DFT results

Within PBEsol on r2SCAN geometries, Os migration by the vacancy mechanism in NbC in Fm-3m (on Nb's site, paired with a vacancy of Nb) (remark: not checked against measurements; the ideal crystal is unstable in this method) is found to have an Eb(solute–vacancy), with Eb > 0 for attraction of 0.28 eV.
An O atom (neighbours Ga at 1.85 Å (which has 4 O), Ga at 1.87 Å (4 O), Zn at 1.92 Å (3 O); 2.66 Å from the defect) at an O vacancy holding one H (charge +1; as H on metal; the missing O was bonded to 2 In, 1 Ga and 1 Zn; nearest metals Zn at 2.0 Å, In at 2.2 Å, In at 2.3 Å, Ga at 2.5 Å and In at 3.3 Å) in amorphous In-Ga-Zn oxide (In:Ga:Zn = 1:2:1) was studied in LAK ΔSCF on r2SCAN geometries (remark: not checked against measurements; a learned potential made the glass; without the cell's charged background, about 0.2 eV higher per unit of positive charge), where its O 1s XPS binding energy shift vs. the mean over O atoms in the defect-free film equals 0.37 eV.
Pd_{Al} in 2H-AlN (total magnetic moment 3 μB for q = 0 and 2 μB for q = -1) was studied in r2SCAN + one-dimensional multiphonon theory with HSE06 coupling (remark: other routes probably dominate; such values missed their lab check badly, and real capture can be far faster), where its direct non-radiative multiphonon capture cross-section for holes at room temperature, defect initially in charge state -1 equals 4.3e-22 cm².
Ge-Si bond breaking by NH2O⁻(aq) in SiGe modeled as a GeH2(OH)-SiH3 cluster (extra explicit waters: 3, etchant: 1 M, mechanism: associative) was studied in ωB97M-V/C-PCM//B3LYP-D4 (remark: this method missed its lab check), where its product-complex free energy at 25 °C, referenced to the free reactants equals -13.8 kJ mol⁻¹.
a wurtzite Ga0.67Sc0.33N(0001) film sandwiched between V-terminated VN(111) electrodes under short-circuit conditions (single-domain film of 8 cation layers, zigzag-chain ordering of the minority cation, NaCl-type VN coherently strained to the film) was studied in r2SCAN+rVV10 (remark: not checked against measurements; an interface reacted; rough, as the potential in the film isn't linear), where its electric flux density at the center of the film equals 117.3 μC/cm2.
Within ωB97M-V//r2SCAN+rVV10, NH2 adsorbed on an α-cristobalite SiO2(101) slab carrying 4.9 Si-H per nm² (coverage 0.61 per nm², reacted: its N on 1 Si, H came loose from the slab, and in the surface 1 Si-H bond opened) (remark: not checked against measurements; other products may be lower) is found to have an adsorption energy of the reacted state relative to the gas-phase molecule (negative if exothermic) of -0.86 eV.
Within r2SCAN+rVV10, a shorted capacitor of wurtzite Al0.86Sc0.14N (0001) between N-ended NbN(111) electrodes (8 cation planes thick, ordered alloy with zigzag chains of the rarer cation, rock-salt NbN strained to fit the film, single domain, planes counted from the interface that the polarization points away from) (remark: not checked against measurements; an electrode reconstructed; an interface reacted) is found to have an out-of-plane polar displacement of cations relative to anions in cation layer 1 of 0.47 Å, an out-of-plane polar displacement of cations relative to anions in cation layer 2 of 0.52 Å, an out-of-plane polar displacement of cations relative to anions in cation layer 3 of 0.54 Å, an out-of-plane polar displacement of cations relative to anions in cation layer 4 of 0.54 Å, an out-of-plane polar displacement of cations relative to anions in cation layer 5 of 0.54 Å and an out-of-plane polar displacement of cations relative to anions in cation layer 6 of 0.54 Å.
Within r2SCAN on HSE06 geometries, Fe_{Si} in 3C-SiC (3C polytype, charge -1, spin 5/2, about Td symmetry, nucleus: C with 3 Si at 1.85 Å and 1 Fe at 2.00 Å, 2.0 Å from the atom with the most spin, mean of 4 alike) is found to have a ∫(ρ↑ − ρ↓) dV over the atom's Voronoi cell of 0.166 electrons.